[r2SCAN meta-GGA] Ru (P63/mmc), cleavage through a sheet of Cu on Ru sites in the (0001) plane, 5.26 Cu per nm² or 1 per 3 primitive cells of the plane, neutral cell, cut between atomic planes 2.13 Å apart: rigid separation energy (at a rigid opening of 0.25 Å) = 0.424 J/m², rigid separation energy (at a rigid opening of 0.45 Å) = 1.079 J/m², rigid separation energy (at a rigid opening of 0.52 Å) = 1.328 J/m², rigid separation energy (at a rigid opening of 0.65 Å) = 1.785 J/m², rigid separation energy (at a rigid opening of 0.9 Å) = 2.598 J/m², rigid separation energy (at a rigid opening of 1.4 Å) = 3.793 J/m²
[HSE06 on r2SCAN geometries] In-Ga-Zn oxide (amorphous, 1:4:1 metal atomic ratio), Ga atom (bonded to 5 O at 1.86 to 2.09 Å), non-defective cell, melt-quench realization 7 (remark: such values missed their lab check; a learned potential made the glass): quadrupole coupling C_Q of ⁷¹Ga = -10.3 MHz
[DD-r2SCAN] m-hafnium(IV) oxide, Si(Hf)–Si(Hf) pair, ground-state structure at each charge state q (remark: not checked against measurements): lowest principal value of the elastic dipole (positive if it expands the crystal) (charge 0) = -15.9 eV, middle principal value of the elastic dipole (positive if it expands the crystal) (charge 0) = -10.3 eV, highest principal value of the elastic dipole (positive if it expands the crystal) (charge 0) = 4.4 eV
[r2SCAN meta-GGA] amorphous form of Ga₂O₃, Ga atom (bonded to 4 O; 2.43 Å from the defect) at an O vacancy holding two H (charge +2; as one H on metal and a hydroxyl; the missing O was bonded to 3 Ga; nearest metals Ga at 1.8 Å, Ga at 1.9 Å, Ga at 2.3 Å, Ga at 3.0 Å and Ga at 3.7 Å) (remark: not checked against measurements; a learned potential made the glass; without the cell's charged background, about 0.2 eV higher per unit of positive charge; with the core hole its sign may differ): initial-state Ga 1s binding-energy shift (relative to its element's mean in the defect-free film) = 0.49 eV, initial-state Ga 1s binding-energy shift (relative to the same atom without the defect) = 0.59 eV
[RPBE on rescaled r2SCAN geometries] Ir (Fm-3m), free-standing 0.81 nm diameter [111] nanowire, 24 atoms per repeat (remark: functionals differ widely on its moments): net sum of the atomic magnetic moments (per 24-atom cell) = 0.05 μB
[ωB97X-D3(BJ)] reaction of W(CH₃O)₃Cl₂ with CH₃OH to form W(CH₃O)₄Cl and HCl in the gas phase: reaction entropy at 298 K and 1 bar = -19.2 J/(mol K), zero-point contribution to the reaction enthalpy = -11.1 kJ/mol
[r2SCAN meta-GGA] amorphous Ga-Zn oxide (Ga:Zn = 5:1), 13 non-hydroxyl O atoms (those within 4 Å of the defect) at interstitial H (charge +1; as a hydroxyl; nearest metals Ga at 2.4 Å, Ga at 2.5 Å, Ga at 2.9 Å, Ga at 3.0 Å and Ga at 3.0 Å) (remark: not checked against measurements; a learned potential made the glass; without the cell's charged background, about 0.2 eV higher per unit of positive charge): mean initial-state O 1s binding-energy shift (relative to the same atoms without the defect) = 0.09 eV
[BEEF-vdW on rescaled rev-vdW-DF2 geometries] subsurface interstitial N under the Al-terminated γ-TiAl(110) surface, indices of the four-atom cell, the most weakly bound atom of an adsorbed layer of 4.4 N atoms/nm² (3 per cell), with the others left on the surface, most stable site up to 2.15 Å deep (remark: the same calculation in rev-vdW-DF2 missed its lab check on pure metals): energy relative to N on the surface = -0.79 eV